Simulation summary

[GGA-PBEsol] NaH [Fm-3m]: Poisson's ratio (Hill average) = 0.171, longitudinal speed of sound in a polycrystal = 5.948 km/s, transverse speed of sound in a polycrystal = 3.748 km/s, elastic Debye temperature = 512.2 K
[GGA-PBEsol] vacancy-ordered double perovskite rubidium hexachlorostannate [Fm-3m, No. 225]: Poisson's ratio (Hill average) = 0.272, longitudinal speed of sound in a polycrystal = 2.628 km/s, transverse speed of sound in a polycrystal = 1.471 km/s, elastic Debye temperature = 159.5 K